According to r2SCAN, Zr2CN (P4/mmm) has a volume of 12.6 Å^3/atom. According to PBEsol, Sc3InGaN5 (I4mm) (uniaxial strain ∥ [001]: +1%) has a volume of 11.2 Å^3/atom. At the mBJ level, Sr2TiSnO6 (P4/mmm) (under 4 GPa) shows a computed min. direct gap of 4.038 eV. At the PBEsol level, MnFe3 (Cmmm) shows an E_form of 0.04 eV per atom. At the LDA level, Pd4SiGe3 (Pm) (remark: doubtful: it includes the strain energy of another functional's geometry) shows an E_form of -0.51 eV per atom. According to PBE, cubic perovskite CsHgF3 (Pm-3m) ((001) in-plane biaxial strain of -1%) has a crystal density of 6.428 g/cm³, a mean nearest-neighbour distance of 2.513 Å, a shortest Cs nearest-neighbour distance of 3.271 Å, a longest Cs bond length in the first coordination shell of 3.302 Å and a (001) out-of-plane strain of 0.879 %. At the PET-OMat-S (machine-learned potential) level, L12 FeAu3 (remark: not the ground state) shows a Voigt–Reuss–Hill shear modulus of 12.01 GPa, an E_Hill of 34.96 GPa, a C11 of 138.1 GPa, a C12 of 127.8 GPa, a C44 of 20.90 GPa and a ν (Hill average) of 0.456. According to PBE+D3, gallium antimonide has a volume of 29.6 Å^3/atom. According to r2SCAN, In2AsP (P-4m2) ((001) in-plane biaxial strain of +2.4%) has a computed VBM–CBM gap of 0.27 eV. According to PW91, Ru3NiSi8 (Cmmm) has a volume of 15.0 Å^3/atom. According to PET-OMat-S (machine-learned potential), VAuZn2 (P4/mmm) has an incompressibility of 125 GPa. At the SevenNet-0 (machine-learned potential) level, Ga2ScAlO6 (R3) (R3-type order, 75% pairs of dissimilar atoms) shows a volume of 10.2 Å^3/atom.